Simulation summary

HfNiAl2 (P4/mmm)
functional: r2SCAN
density of states at the Fermi energy: 0.38 per eV per atom